Calculated properties

| Compound | System | Theory | Remark | Result |
|---|---|---|---|---|
| elementary step CCHCHCHCC* + O* → CCCHCHCC* + OH* on Mo(111) | - | harmonic transition-state theory on optB88-vdW//rev-vdW-DF2 | the same calculation in rev-vdW-DF2 missed its lab check on barriers | log10 of the forward rate constant in s⁻¹ (200 °C, per site at unit coverages) -1.3; log10 of the forward rate constant in s⁻¹ (300 °C, per site at unit coverages) 1.3; log10 of the forward rate constant in s⁻¹ (400 °C, per site at unit coverages) 3.1; log10 of the backward rate constant in s⁻¹ (300 °C, per site at unit coverages) 1.8 |
| CH3OH* → CH2OH* + H* on EtCp-precovered Ru(0001) (1.9 EtCp/nm²) | surface cell area 1.59 nm² | harmonic transition-state theory on rev-vdW-DF2 | this method missed its lab check on clean surfaces' barriers | log10 of the forward rate constant in s⁻¹ (200 °C) 5.1; log10 of the forward rate constant in s⁻¹ (300 °C) 6.2; log10 of the forward rate constant in s⁻¹ (400 °C) 6.9; log10 of the backward rate constant in s⁻¹ (300 °C, per site at unit coverages) 4.3 |